At the r²SCAN level, a lithium interstitial complexed with tin substituting for hafnium in baddeleyite-type HfO2 (charge -1, atom: Li with 4 O at 1.83 to 1.98 Å, 4 Hf at 2.49 to 2.84 Å and 1 Sn at 2.65 Å, part of the defect) shows a ground-state Bader charge of Li of 0.82 e.
At the HISS level, lanthanum substituting for calcium in CaF2 (Fm-3m) (net spin 1 μB at charge 0 and 0 μB at charge -1, in a metastable form at charge -1) (remark: a lower electronic state was found; such values missed their lab check) shows a relaxation energy in charge state 0, from the equilibrium geometry of charge state -1 of 1.41 eV, a SHR in charge state 0, from the geometry of charge state -1 of 34, an effective vibrational quantum ħΩ at charge 0 along the generalized coordinate Q between charge states 0 and -1 of 35 meV, a relaxation energy in charge state -1, from the equilibrium geometry of charge state 0 of 1.20 eV, a SHR in charge state -1, from the geometry of charge state 0 of 27 and an effective vibrational quantum ħΩ at charge -1 along the generalized coordinate Q between charge states 0 and -1 of 36 meV.
At the r2SCAN with half a core hole level, an O atom (neighbours Ga at 1.83 Å (which has 5 O), Ga at 1.90 Å (5 O), Zn at 2.18 Å (6 O)) in amorphous GaZnO_x (Ga/Zn = 1/1) (defect-free, quenched sample 4, 1 eV broadening, energy scale calibrated to ZnO's measured peak) (remark: such values missed their lab check; a learned potential made the glass) shows an O K-edge XANES onset energy at σ = 0.25 Mb of 532.40 eV, an E_centroid (O K-edge XAS, 528–548 eV) of 538.90 eV, a photon energy of the 1st of 2 absorption maxima at the oxygen K edge of 534.9 eV and an O K-edge XAS peak position (peak 2 of 2) of 541.0 eV.
According to harmonic transition-state theory on r2SCAN+rVV10//rev-vdW-DF2, the reaction HCOOH* → COOH* + H* on Mo(110) precovered with 1.7 C6H6 per nm² (1.75 nm² cell) (remark: the same calculation in rev-vdW-DF2 missed its lab check on clean surfaces' barriers; the barrier may be too high, as the path starts above the reactants' lowest state; any barrier to entering the layer is left out) has a base-10 logarithm of the reaction probability per incident gas molecule at 300 °C, if not blocked by the layer of 0.0.
At the HSE06 ΔSCF on r2SCAN geometries level, a Zn atom (neighbours O at 1.85, 1.90 and 1.95 Å; nearest metal Ga at 2.85 Å; 2.48 Å from the defect) at an O vacancy (charge +2; the missing O was bonded to 2 Ga and 1 Zn; nearest metals Ga at 1.9 Å, Ga at 2.1 Å, Zn at 2.5 Å, Ga at 3.4 Å and Ga at 3.5 Å) in amorphous GaZnO_x (Ga/Zn = 2/1) (remark: not checked against measurements; a learned potential made the glass; without the cell's charged background, about 0.2 eV higher per unit of positive charge) shows a ΔBE(Zn 2p) relative to the Zn mean in the defect-free film of 0.83 eV.
At the ωB97X-D3(BJ) level, the transition state of the gas-phase abstraction WH2Cp2 + CF3 → WHCp2 + CHF3 (doublet path) shows an imaginary-mode wavenumber (magnitude) of 52 cm-1, a Hirshfeld group charge Q of the atoms originating from the first reactant of 0.05 e and a net spin population on the first reactant fragment of 0.15.
According to r2SCAN+rVV10, the reaction O-H* + O-Ta(NMe2)4* → (O)2Ta(NMe2)3* + HNMe2 (later ligand exchange; following O-H* + Ta(NMe2)5 → O-Ta(NMe2)4* + HNMe2; the grafted Ta is bonded to two O of the surface) on hydroxylated monoclinic ZrO2(001), with 7.5 bridging OH per nm² (1.07 nm² cell) (remark: this method missed its lab check on barriers) has an energy barrier of 0.12 eV and a transition-state energy relative to the adsorbed products of 0.53 eV.
At the HSE06 on r2SCAN geometries level, a Ga atom (bonded to 4 O; 3.76 Å from the defect) at an O vacancy (charge 0; the missing O was bonded to 1 In and 2 Ga; nearest metals Ga at 1.5 Å, Ga at 1.7 Å, In at 2.7 Å, Ga at 3.3 Å and Zn at 3.6 Å) in non-crystalline In–Ga–Zn oxide with [In]:[Ga]:[Zn] = 3:2:1 (remark: such values missed their lab check; a learned potential made the glass) shows a C_Q(⁷¹Ga) of 18.6 MHz.
According to r²SCAN, an O atom (bonded to 2 In and 2 Ga; to 3 In and 2 Ga without the defect; 3.50 Å from the defect) at an O vacancy holding one H (charge +1; as H on metal; the missing O was bonded to 2 In and 2 Ga; nearest metals Ga at 1.8 Å, Ga at 2.6 Å, In at 2.7 Å, Ga at 3.5 Å and Ga at 3.5 Å) in amorphous InGaO_x (In/Ga = 2/1) (remark: such values missed their lab check; a learned potential made the glass; includes a lasting rearrangement of the glass) has a ¹⁷O quadrupole coupling constant (C_Q) of -3.78 MHz and an EFG tensor asymmetry of 0.82.
According to transition-state theory on HSE06-D3(BJ)//r2SCAN+rVV10, the reaction O-Ni(C5H5)* + H2O + H2O → O-Ni(OH)* + CpH + H2O (co-reactant's ligand exchange; following O-H* + NiCp2 → O-Ni(C5H5)* + CpH; the grafted Ni is bonded to one O of the surface) on hydroxylated α-cristobalite SiO2(101) with 4.9 single silanols per nm² (1.63 nm² cell) (remark: r2SCAN+rVV10 missed its lab check on barriers; a higher saddle may lie on the way; a spin crossing wasn't calculated; the path was followed in a higher electronic state; the products lie above the transition state) has a log₁₀ of the first-order rate constant for reaction from the adsorbed state, in s⁻¹, at 100 °C of -17.1, a log₁₀ of the first-order rate constant for reaction from the adsorbed state, in s⁻¹, at 200 °C of -11.0, a log₁₀ of the first-order rate constant for reaction from the adsorbed state, in s⁻¹, at 300 °C of -7.1 and a log₁₀ of the first-order rate constant for reaction from the adsorbed state, in s⁻¹, at 400 °C of -4.3.
At the binary-encounter-Bethe (BEB) theory on G0W0 levels//ωB97X-D3(BJ) level, gaseous SnCl2 (name: tin dichloride) (remark: this method missed its lab check) shows a peak total electron-impact ionisation cross-section of 11.3 Å².
At the r2SCAN on r2SCAN+rVV10 geometries level, intact adsorbed ZrCl4 on a-Si3N4 whose surface holds 4.3 F and 4.3 NH per nm² (coverage 0.86 per nm²) (remark: one small patch, and a learned potential made the glass; the surface is metastable, as it has a lower form) shows an adsorbate-induced vacuum level shift relative to the adsorbate-free surface of 1.16 eV.